G₀W₀@r2SCAN predicts that monoclinic AlNbO4 (C2/m) (remark: or more) has an electron mass by G0W0, in the heaviest direction of 50 mₑ.
r2SCAN predicts that Au3PbO6 (C2/m) has a shear modulus of 30 GPa and a Young's modulus of 81 GPa.